{"compound": "low-density a-InGaZnO4 (ρ = 5.24 g/cm³)", "system": "O atom (neighbours Zn at 1.95 Å (which has 4 O), Zn at 1.96 Å (3 O), Zn at 2.05 Å (3 O), In at 2.13 Å (5 O); 3.35 Å from the defect) at an O vacancy (charge 0; the missing O was bonded to 1 In and 2 Zn; nearest metals Zn at 1.6 Å, In at 1.8 Å, Zn at 2.1 Å, Zn at 3.8 Å and In at 4.0 Å)", "method": "DFT (r2SCAN)", "remark": "not checked against measurements; a learned potential made the glass; with the core hole its sign may differ", "initial-state O 1s core-level binding energy shift relative to the O average in the defect-free film [eV]": 0.32, "initial-state chemical shift of the O 1s XPS binding energy from the same atom's defect-free value [eV]": 0.42}